{"compound": "PdRa2H4", "space_group": "No. 36", "method": "DFT (r2SCAN)", "net magnetic moment [μB/atom]": 0.00}